free-standing (010) slab of polar orthorhombic (Pca21) HfO2 with 6 cation layers, polar axis c, at +1.5% biaxial strain, bare by PBEsol on r2SCAN+rVV10 geometries (remark: not checked against measurements; it may have no barrier to the lower form; only metastable) → surface energy γ (mean of both faces, relative to the equally strained crystal) 1.83 J/m2, relative energy (unstrained monoclinic P21/c bulk taken as zero) 594.7 meV per cation, magnitude of the vacuum-level offset between the two faces 0.00 eV
freestanding (110)-oriented tetragonal ZrO2 (P42/nmc) thin film with a thickness of 6 cation layers, indexed on a 3.6 × 3.6 × 5.2 Å cell, at -3% biaxial strain, bare by r2SCAN on r2SCAN+rVV10 geometries (remark: not checked against measurements; it may have no barrier to the lower form; only metastable) → surface energy γ (mean of both faces, relative to the equally strained crystal) 1.64 J/m2, relative energy (unstrained monoclinic P21/c bulk taken as zero) 612.0 meV per cation, magnitude of the vacuum-level offset between the two faces 0.00 eV
free-standing (011) slab of polar orthorhombic (Pca21) Hf0.5Zr0.5O2 with 8 cation layers, polar axis c, Hf and Zr in alternate planes, with 2 H2O taken up on each face and 1 × (H⁺ taken off on the positive face and H⁺ added on the negative face) per 37 Å² cell by PBEsol on r2SCAN+rVV10 geometries (remark: not checked against measurements) → surface energy γ (mean of both faces, relative to the crystal and free H2O at 0 K) 0.23 J/m2, relative energy (references: bulk monoclinic P21/c and free H2O, 0 K) 122.0 meV per cation, bulk energy of the parent phase with respect to monoclinic P21/c bulk 55.2 meV per cation